DFT results

When the Ge(In) defect in hexagonal InGdO3 (1/6 substitution) is calculated with GGA-PBEsol (remark: doubtful), the total magnetization of the cell is 41.94 μB and the largest local spin magnetic moment μ_spin is 6.858 μB. When the neutral He(i) defect in tetragonal UCaLiF8 [I-4] (33-atom cell, chemical potentials of the pure elements) is calculated with N12 (remark: doubtful: it includes the strain energy of another functional's geometry), the formation energy E_f is 0.38 eV. We ran r²SCAN on the Ni(Au) defect (4-fold site) in tetragonal Au7InGe2 [I4/mmm] (dopant: Ni, 7.14%) and found that its a-axis lattice constant is 4.370 angstrom, its c lattice constant is 19.38 angstrom, its ⟨d⟩ from the doped site to its 4 NNs is 2.444 angstrom and its ΔV_atom/V_atom is -2.574 %. We ran HSEsol on the neutral La(i) defect in trigonal Al2Ga2YLa [P-3m1] (supercell of 24 atoms) and found that its N(E) within ~0.4 eV of EF is 0.327 states/eV per atom. We ran GGA-PBEsol on orthorhombic Zn3MgCu4Au [Fmm2] and found that its N(E) within ~0.4 eV of EF is 0.281 states/eV per atom and its ΔE_mix vs. I4/mmm AuCu4Zn4 and I4/mmm AuCu4Mg4 is -9.669 meV per atom. When the P(C) defect (site 1 of 2) in monoclinic VNb2CN2 [Pm] (1/4 substitution) is calculated with optB88-vdW, the N(E) within ~0.4 eV of EF is 0.465 states/eV per atom. We ran r²SCAN+rVV10 on orthorhombic Co2Si and found that its N(E) within ~0.4 eV of EF is 0.665 states/eV per atom, its spin polarization near EF is -32.09 % and its largest local spin magnetic moment μ_spin is 1.076 μB. We ran r²SCAN on tetragonal AlFe2Ti [P4/mmm] and found that its a-axis lattice constant is 4.076 angstrom and its c lattice constant is 2.929 angstrom. We ran GGA-PBEsol on monoclinic Pd6B [C2/c] and found that its N(E) within ~0.4 eV of EF is 0.996 states/eV per atom. We ran r²SCAN on monoclinic CuNiCa3 [P21/m] and found that its atomic volume is 25.3 Å^3/atom. When orthorhombic Al2InNiIr2Ti3 [Amm2] is calculated with r²SCAN+rVV10, the N(E) within ~0.2 eV of EF is 0.244 states/eV per atom. When K substituting for Ba in BaSr3Pd [Pm-3m] (1 in 8) is calculated with r²SCAN, the a-axis lattice constant is 6.158 angstrom, the ⟨d⟩ from the doped site to its 12 NNs is 4.354 angstrom and the ΔV_atom/V_atom is 0.176 %. We ran r²SCAN on the In(Ge) defect (site 4 of 12) in rhombohedral Ge3Si [R3m] (1/36 substitution) (remark: doubtful) and found that its substitution energy is 0.86 eV. We ran DD-RSH-CAM on the Cd(Al) defect (4-fold site) in θ-Al2O3 [C2/m] (1/16 substitution) and found that its calculated largest Eg near the Fermi energy is 4.393 eV, its calculated ε(lowest unoccupied) − ε(highest occupied) is 3.460 eV, its total magnetization of the cell is 1 μB and its largest local spin magnetic moment μ_spin is 0.762 μB. Experiment gives undoped Al2O3 (θ, C2/m) a band gap of 7.4 eV. We ran HSE06 on orthorhombic W7FeB4 [Amm2] (widely separated impurity pair) (remark: doubtful: it includes the strain energy of another functional's geometry) and found that its pair interaction energy (negative = attractive) is 0.254 eV. When the neutral v(Ca) defect in hexagonal Zr3CaN4 [P63/mmc] (supercell of 48 atoms) is calculated with r²SCAN, the N(E) within ~0.4 eV of EF is 0.213 states/eV per atom. When the Hf(Mo) defect in tetragonal MoTiNb2C4 [I-4m2] (1/4 substitution) is calculated with r²SCAN, the N(E) within ~0.4 eV of EF is 0.367 states/eV per atom. When cubic Na6TeSeH2 [Fm-3m] is calculated with r²SCAN, the direction-averaged hole mass mh (harmonic mean) is 0.995 m_0, the G_VRH is 21.96 GPa, the VRH Young's modulus is 52.04 GPa, the highest phonon frequency at q = 0 for the cell used in the calculation is 842.0 cm⁻¹, the ΔE_mix vs. Pm-3m Na3TeH and Pm-3m Na3SeH is 7.819 meV per atom and the Poisson's ratio νH in the Hill approximation is 0.185. When trigonal AlIn3Sc2N6 [P31m] is calculated with HSE06 (remark: doubtful: it includes the strain energy of another functional's geometry), the ΔHf is -0.82 eV per atom. We ran HSE06 on the (1 1 0) surface of rocksalt RuH (film 5.6 angstroms in thickness) and found that its vacuum work function is 4.54 eV. When the (1 0 0) surface of monoclinic Ni2Pt4Fe3 [C2/m] (film 7.8 angstroms in thickness) is calculated with GGA-PBEsol, the surface formation energy is 2.39 J m-2. We ran MACE-MPA-0 (machine-learned potential) on the (1 0 0) surface of tetragonal TaCs3O4 [I-42m] (film 15.3 angstroms in thickness) and found that its surface formation energy is 0.34 J m-2. When ZrGe5N8 [I-4] is calculated with GGA-PBEsol (remark: doubtful), the direction-averaged hole mass mh (harmonic mean) is 1.107 m_0. When orthorhombic SnHgTlKTe4 [I222] is calculated with HSE06, the average electron effective mass is 0.25 m_0. When the neutral La(i) defect in hexagonal PtLaSb [P63mc] (24-atom cell, chemical potentials of the pure elements) is calculated with LDA (remark: doubtful: it includes the strain energy of another functional's geometry), the formation energy E_f is 1.85 eV. We ran HSE06 on the (001) surface of Mn2Ni4Zn3 [C2/m] (22.1 Å film) and found that its calculated Eg is 0.00 eV. We ran PBEsol+DMFT on the (0 1 0) surface of monoclinic NiLi2O3 [C2/m] (film 4.2 angstroms in thickness) and found that its calculated Eg is 0.00 eV. When the neutral Si(Mn) defect (site 1 of 2) in hexagonal AuMn4SiC2 [P-6m2] (supercell of 32 atoms) is calculated with HSE06, the N(E) within ~0.4 eV of EF is 0.272 states/eV per atom, the spin polarization near EF is -2.66 %, the total magnetization of the cell is 44.58 μB and the largest local spin magnetic moment μ_spin is 3.393 μB. We ran r²SCAN0 on LiHg2InS4 [Pmn21] and found that its calculated Eg is 2.74 eV. When delafossite CuLaO2 [R-3m] is calculated with HSE06, the a-axis lattice constant is 3.835 angstrom and the c lattice constant is 17.03 angstrom. As measured, it has a = 3.833, c = 17.092 Å (delafossite). We ran r²SCAN-L on the neutral Zn(i) defect in monoclinic Zn3Au2Sc2 [C2/m] (supercell of 28 atoms) and found that its N(E) within ~0.4 eV of EF is 0.514 states/eV per atom. We ran TASK on the (0 0 1) surface of tetragonal KBH4 [P42/nmc] (film 6.5 angstroms in thickness) and found that its ionization potential (IP) is 7.13 eV.